Co2Ni3Be in P4/mmm, double counting: fixed, kelvin: 600
functional: PBEsol+DMFT at 600 K with a fixed double counting, paramagnetic
DMFT gap in the paramagnetic phase: 0.0 eV
m*/m_DFT from DMFT: 2.4
DMFT electronic specific heat coefficient per formula unit: 99.4 mJ/(mol K²)
largest screened local moment along one axis from paramagnetic DMFT: 1.1 μ_B
maximum instantaneous local moment along a single axis (DMFT): 1.70 μ_B